Simulation summary

## cubic AlCoIrNb (F4̄3m), 193Ir Mössbauer spectroscopy
r²SCAN results
Ir isomer shift relative to Ir metal: 1.20 mm/s
Mössbauer quadrupole splitting of iridium: 0.00 mm/s

## monoclinic IrNi₄Pt₃ (C2/m)
r²SCAN results
partial DOS of Ni 3d states at E_F per eV and Ni atom: 1.20
partial DOS of Ir 5d states at E_F per eV and Ir atom: 0.83
partial DOS of Pt 5d states at E_F per eV and Pt atom: 0.49

## cubic BrMoS (F4̄3m)
r²SCAN results
electric field gradient V_zz at Mo: 1.76 ×10²¹ V/m²
asymmetry parameter of the electric field gradient at Mo: 0.00
modulus of the molybdenum nuclear quadrupole coupling e²Qq/h: 0.934 MHz
Mo NQR frequency ν_NQR (highest line): 0.280 MHz
electric field gradient V_zz at S: -4.13 ×10²¹ V/m²
asymmetry parameter of the electric field gradient at S: 0.00

## monoclinic FeGaLa₂O₆ (P2₁/c)
r2SCAN+U results
occupation n_4s per Ga atom: 0.5
VBM-referenced center of mass of the occupied Ga 4s partial DOS: -6.41 eV
occupation n_4p per Ga atom: 0.7
VBM-referenced center of mass of the occupied Ga 4p partial DOS: -4.16 eV
occupation n_2p per O atom: 4.9
VBM-referenced center of mass of the occupied O 2p partial DOS: -2.54 eV

## trigonal Bi₃Br₇Te (P3m1)
r2SCAN shifted to the HSE06 gap+SOC results
calculated absorption onset energy minus bandgap: 0.26 eV
E_onset (direct absorption, α = 10/μm): 2.23 eV
coefficient of direct absorption for 589 nm light: 0.00 per μm
ideal PCE at 0.5 μm absorber thickness (direct transitions only): 16.8 %

## monoclinic Au₄MgPd (C2/m)
r²SCAN results
occupation n_4d per Pd atom: 9.5
band center ε_4d − E_F of occupied Pd states: -2.41 eV
occupation n_5d per Au atom: 9.8
band center ε_5d − E_F of occupied Au states: -4.54 eV

## τ-Al₃B₆Ni₂₀
r²SCAN results
E_form: -0.4 eV per atom

## orthorhombic C₃Ca₃Cl₂ (Cmcm)
r2SCAN shifted to the HSE06 gap results
refractive index at 589 nm for light polarized along a: 2.07
refractive index n along [010] at λ = 589 nm: 2.04
c-axis refractive index at 589 nm: 3.04

## Zn2(PO4)(OH) (P-1)
r²SCAN results
occupation n_2p per O atom: 5.2
VBM-referenced center of mass of the occupied O 2p partial DOS: -3.18 eV

## Al2Se5 (I4/m)
r2SCAN+rVV10 results
K_0: 30 GPa

## monoclinic Bi₃Ca₂Mg₂ (C2/m)
r2SCAN+rVV10 results
calculated minimum vertical gap between the valence and conduction bands: 0.47 eV
calculated band-gap energy (incl. SOC): 0.09 eV

## orthorhombic Ag₁₄GeMg (Amm2)
r²SCAN results
E_form: 0.0 eV per atom

## cubic B₄H₁₆Zr (P4̄3m)
r2SCAN+rVV10 results
shear elastic modulus: 5.0 GPa
modulus of elasticity in tension: 12.5 GPa
transverse contraction ratio: 0.24
calculated density: 1.30 g/cm^3
bulk modulus −V(∂P/∂V): 8.1 GPa
universal elastic anisotropy index: 0.41
measured: density 1.179 g/cm³

## triclinic C₁₄H₁₁F₆N₂OP (P1̄)
r2SCAN+rVV10 results
occupation n_2p per O atom: 4.6
VBM-referenced center of mass of the occupied O 2p partial DOS: -3.49 eV
occupation n_2p per N atom: 3.0
VBM-referenced center of mass of the occupied N 2p partial DOS: -6.61 eV
occupation n_2p per F atom: 5.6
VBM-referenced center of mass of the occupied F 2p partial DOS: -4.97 eV

## cubic Hf₂Rh (Fd3̄m)
r²SCAN results
DOS(E_F): 0.81 per eV per atom

## orthorhombic AgInLa₂Se₅ (Pnma)
r2SCAN+rVV10 results
n-type DOS effective mass: 0.45 m₀
effective density of states in the conduction band at 300 K: 7.5e+18 cm^-3
energy separation between the two lowest conduction bands: 0.00 eV
effective hole mass: 1.6 m₀
m*_DOS,h: 5.0 m₀
effective DOS N_v (T = 300 K): 2.8e+20 cm^-3

## Mg30CrVO32 (P4/mmm)
HSE results
calculated electronic band gap: 2.9 eV

## orthorhombic Co₄P₄Sc₃ (Immm)
r²SCAN results
Drude plasma frequency: 1.62 eV
v_F,rms: 1.91 ×10⁵ m/s
product of resistivity and mean free path: 39.3 ×10⁻¹⁶ Ω m²
lowest plasma frequency ω_p: 0.78 eV
largest principal plasma frequency: 2.11 eV
resistivity–mean free path product along the best axis: 25.7 ×10⁻¹⁶ Ω m²

## TiRu4Al3 (I4/mmm)
r²SCAN results
Drude plasma frequency: 5.24 eV
v_F,rms: 4.16 ×10⁵ m/s
product of resistivity and mean free path: 8.28 ×10⁻¹⁶ Ω m²
lowest plasma frequency ω_p: 4.69 eV
largest principal plasma frequency: 5.50 eV
resistivity–mean free path product along the best axis: 8.00 ×10⁻¹⁶ Ω m²

## triclinic C₈H₈N₂O₂ (P1̄)
r2SCAN+rVV10 results
electron effective mass m*: 6.60 m₀

## triclinic F₁₂Ta₂V (P1̄)
r2SCAN+U+rVV10 results
size of the spin moment per vanadium atom with spin-orbit interaction included: 2.25 Bohr magnetons
net spin magnetic moment including spin–orbit interaction: 3.00 μB per formula unit

## Rb2MoI2Cl4 (I4/mmm)
r2SCAN+U+rVV10 results
electron effective mass m*: 3.10 m₀

## cubic Pr₃Pt₃Sb₄ (I4̄3d), 121Sb Mössbauer spectroscopy
r²SCAN results
Sb isomer shift relative to InSb: 0.49 mm/s
Sb quadrupole coupling constant: 5.82 mm/s
electric field gradient V_zz at Sb: -13.3 ×10²¹ V/m²
asymmetry parameter of the electric field gradient at Sb: 0.00

## Ba3Al10GeO20 (C2/m)
r²SCAN results
elastic stiffness constant C44: 94.5 GPa
elastic stiffness constant C55: 84.0 GPa
elastic stiffness constant C66: 60.4 GPa
elastic stiffness constant C15: 4.4 GPa
elastic stiffness constant C25: 13.0 GPa
elastic stiffness constant C35: -12.4 GPa

## orthorhombic GeHfS₃ (Pnma)
r2SCAN+rVV10 results
band gap pressure coefficient: -67.5 meV/GPa
calculated hydrostatic deformation potential of the gap (dE_g/dlnV): 1.64 eV
calculated logarithmic volume derivative of the minimum direct bandgap: 1.56 eV
bulk modulus −V(∂P/∂V): 24.3 GPa

## NiRhGa2 (P4/mmm)
r²SCAN results
DOS(E_F): 0.48 per eV per atom

## cubic CdIr₂S₄ (Fd3̄m)
r²SCAN results
energy above the ground-state hull: 0.0 meV per atom
cohesive energy of the solid: 4.49 eV per atom
calculated density: 7.76 g/cm^3
energy of formation including the spin-orbit interaction: -0.612 eV per atom

## tetragonal Ta₂Tc₃Zr (P4/mmm)
r²SCAN results
Im ε_inter at ħω = 0.5 eV: 30
Im ε_inter at ħω = 0.75 eV: 13
Im ε_inter at ħω = 1 eV: 13
Im ε_inter at ħω = 1.25 eV: 11
Im ε_inter at ħω = 1.5 eV: 13
Im ε_inter at ħω = 2 eV: 27

## vacancy-ordered double perovskite Tl2ZrCl6 (Fm-3m)
r2SCAN+rVV10 results
mean atomic volume: 27 Å³/atom

## monoclinic Sc₅Zr₂ (C2/c)
r²SCAN results
electric field gradient V_zz at Zr: 4.91 ×10²¹ V/m²
asymmetry parameter of the electric field gradient at Zr: 0.33
modulus of the zirconium nuclear quadrupole coupling e²Qq/h: 20.9 MHz
Zr NQR frequency ν_NQR (highest line): 6.13 MHz

## hexagonal MnO₈Ti₃ (P6₃mc)
r2SCAN+U results
occupation n_3d per Mn atom: 4.8
VBM-referenced center of mass of the occupied Mn 3d partial DOS: -3.58 eV
occupation n_3d per Ti atom: 1.9
VBM-referenced center of mass of the occupied Ti 3d partial DOS: -3.15 eV
occupation n_2p per O atom: 4.9
VBM-referenced center of mass of the occupied O 2p partial DOS: -2.42 eV

## monoclinic Br₈Cs₂NbRb (P2/m)
r2SCAN+rVV10 shifted to the HSE06 gap results
calculated absorption onset energy minus bandgap: 0.14 eV
E_onset (direct absorption, α = 10/μm): 1.81 eV
coefficient of direct absorption for 589 nm light: 3.4 per μm
ideal PCE at 0.5 μm absorber thickness (direct transitions only): 24.8 %